Simulation summary

r²SCAN+rVV10 gives Te2S in C2 an energy of formation of 0.0 eV/atom.
DFT-r2SCAN gives Ca3IrO5 in Pmma a volume of 14 Å³/atom.
r²SCAN+U+rVV10 predicts that CoSbF6 in P-3 has a largest atomic moment of 2.66 μB, a magnetisation of 0.00 T and a lead of parallel spins over the best other order of -12.4 meV per magnetic atom.
DFT-r2SCAN gives Zr2Nb6Mn9Si2 in P-6m2 (spin polarization neglected) a volume of 14 Å³/atom.
DFT-r2SCAN gives Sr2ZrSe4 in Pbam a volume of 29 Å³/atom.
DFT-r2SCAN predicts that Pd2GaAs in Pmn21 has a net moment of 0.0 μB/atom.
DFT-r2SCAN predicts that NbGe3 in F222 has a net moment of 0.0 μB/atom.
DFT-r2SCAN gives Mg2BeSi3N6 in P1 a bulk modulus of 204 GPa.